Computed values

When the reaction [C2H3O2]* + MoO2Cl2 → Cl* + [C2H3O2]MoO2Cl* at a full inhibitor layer of acetic acid (bound by AcOH → C2H3O2* + ½ H2; 7.2 per nm²) on clean (111) facet of Pt (slab cell with a surface area of 1.67 nm²) is calculated with rev-vdW-DF2//r2SCAN+rVV10 (remark: not checked against measurements; a product has no bond to the surface, and might desorb), the reaction energy from the separated reactants to the adsorbed products is -0.45 eV.